Computed values

r²SCAN+rVV10 predicts that Mg3MnSe4 (No. 31) has an average on-site force constant of Mg of 98 N/m, an average on-site force constant of Mn of 103 N/m and an average on-site force constant of Se of 113 N/m.